{"compound": "freestanding (111)-oriented Hf₀.₅Zr₀.₅O₂ thin film 5 cation layers thick, cut from the ferroelectric orthorhombic Pca2_1 phase", "system": "c as the polar axis, Hf layers alternating with Zr layers, 45 Å² surface cell with 1 H⁺ bound to the negative side and 1 OH⁻ to the positive side", "method": "r2SCAN+rVV10", "remark": "not checked against measurements", "film-center polar displacement along the bulk polar direction divided by the bulk polar displacement [%]": 104, "in-plane polar displacement of cations relative to anions at the film centre (magnitude) [Å]": 0.241, "polar shift of the cation sublattice against the anion sublattice at the slab center, toward the positive face [Å]": 0.177}
{"compound": "freestanding (011)-oriented HfO₂ thin film 8 cation layers thick, cut from the ferroelectric orthorhombic Pca2_1 phase", "system": "P along c, 1 F⁻ added to the P+ surface and 1 H⁺ to the P− surface per 37 Å²", "method": "r2SCAN+rVV10", "remark": "not checked against measurements", "film-center polar displacement along the bulk polar direction divided by the bulk polar displacement [%]": 106, "in-plane polar displacement of cations relative to anions at the film centre (magnitude) [Å]": 0.215, "polar shift of the cation sublattice against the anion sublattice at the slab center, toward the positive face [Å]": 0.218}
{"compound": "freestanding (001)-oriented ZrO₂ thin film 6 cation layers thick, cut from the ferroelectric orthorhombic Pca2_1 phase", "system": "bulk P ∥ c, 1×2 cell, 1 × [F⁻(ads) on the +P face, substitutional F_O on the −P face] per 53 Å² cell", "method": "r2SCAN+rVV10", "remark": "not checked against measurements", "film-center polar displacement along the bulk polar direction divided by the bulk polar displacement [%]": 54, "in-plane polar displacement of cations relative to anions at the film centre (magnitude) [Å]": 0.054, "polar shift of the cation sublattice against the anion sublattice at the slab center, toward the positive face [Å]": 0.156}